Computed values

DFT (PBE) run on MgHgS₂ [R3m, no. 160] finished: harmonic average of the effective mass of holes over crystal directions = 0.312 mₑ
SevenNet-l3i5 (machine-learned potential) run on InScO3 [Pm-3m] finished: ΔHf = -1.8 eV per atom
DFT (PBE) run on zinc blende cadmium(II) telluride [F4̄3m, no. 216] finished: D_calc = 5.474 g/cm^3, mean distance to the closest neighbouring atom = 2.870 Å, unit cell dimension a = 6.628 Å, mean distance d_avg of the 4 nearest atoms from the Te site = 2.870 Å [experiment: density = 5.85 g/cm³ (cubic), a = 6.482 Å (zincblende, 298 K)]
DFT (PBE) run on ZrGeSi4N8 [Pm] finished: lowest optical-branch frequency at the BZ center (negative for an imaginary mode) = 77.49 cm^-1, mean electronic dielectric constant ε∞ = 5.111, mean long-wavelength refractive index = 2.261
DFT (PBEsol) run on MoTiN₂ [P6̄m2, no. 187] finished: cell volume per atom = 10 A^3/atom
DFT (PBEsol) run on PdNiIn₃ [P3m1, no. 156], uniaxial strain ∥ [0001]: +0.75% finished: mean transverse normal strain = -0.203 %
PBE0@PBE run on In₈HfSiO₁₆ [P1̄, no. 2], 6 GPa finished: computed smallest direct gap = 3.942 eV
DFT (PBE) run on K₅Mn₂Tl₁₁ [Amm2, no. 38] finished: unit cell dimension a = 5.745 Å, unit-cell edge length b = 17.33 Å, cell length c = 12.71 Å